First-principles data

Tl2TiI6O18 (R-3, rhombohedral) by DFT-r2SCAN → occupation n_6s per Tl atom 1.9, thallium 6s band centre (filled states only, valence band top at zero) -1.90 eV, occupation n_6p per Tl atom 0.5, thallium 6p band centre (filled states only, valence band top at zero) -2.91 eV, occupation n_3d per Ti atom 1.9, titanium 3d band centre (filled states only, valence band top at zero) -3.70 eV
PdSc2Ge2 (P4/mbm, tetragonal) by DFT-r2SCAN → occupation n_4p per Ge atom 3.1, band center ε_4p − EF of occupied Ge states -3.32 eV
Cs2PtNpO6 (I4/mmm) by DFT-r2SCAN → occupation n_5p per Cs atom 5.9, cesium 5p band centre (filled states only, valence band top at zero) -7.31 eV, occupation n_5d per Pt atom 7.6, platinum 5d band centre (filled states only, valence band top at zero) -3.78 eV, occupation n_6d per Np atom 1.7, neptunium 6d band centre (filled states only, valence band top at zero) -4.02 eV
Y3AgAu2 (P4/mmm) by DFT-r2SCAN → occupation n_4d per Y atom 2.1, band center ε_4d − EF of occupied Y states -2.39 eV, occupation n_4d per Ag atom 9.7, band center ε_4d − EF of occupied Ag states -5.21 eV, occupation n_5d per Au atom 9.6, band center ε_5d − EF of occupied Au states -5.06 eV
Hf2SrBa2O7 (I4/mmm, tetragonal) by DFT-r2SCAN → occupation n_5p per Ba atom 5.9, barium 5p band centre (filled states only, valence band top at zero) -10.66 eV, occupation n_5d per Hf atom 1.8, hafnium 5d band centre (filled states only, valence band top at zero) -2.74 eV, occupation n_2p per O atom 5.1, oxygen 2p band centre (filled states only, valence band top at zero) -1.58 eV
C5H9CdClN2S3 (P-1, triclinic) by r2SCAN+rVV10 → occupation n_2p per C atom 2.8, carbon 2p band centre (filled states only, valence band top at zero) -4.94 eV, occupation n_3p per S atom 3.9, sulfur 3p band centre (filled states only, valence band top at zero) -2.61 eV, occupation n_3p per Cl atom 5.7, chlorine 3p band centre (filled states only, valence band top at zero) -1.80 eV
Tl2Pu3TeO12 (P-1) by r2SCAN+U → occupation n_6s per Tl atom 1.8, thallium 6s band centre (filled states only, valence band top at zero) -3.43 eV, occupation n_6p per Tl atom 0.4, thallium 6p band centre (filled states only, valence band top at zero) -2.54 eV, occupation n_6d per Pu atom 1.5, plutonium 6d band centre (filled states only, valence band top at zero) -4.12 eV
Ag3CuF6 (P21/c) by r2SCAN+U → occupation n_4d per Ag atom 9.7, silver 4d band centre (filled states only, valence band top at zero) -1.19 eV, occupation n_3d per Cu atom 9.1, copper 3d band centre (filled states only, valence band top at zero) -3.46 eV, occupation n_2p per F atom 5.7, fluorine 2p band centre (filled states only, valence band top at zero) -3.73 eV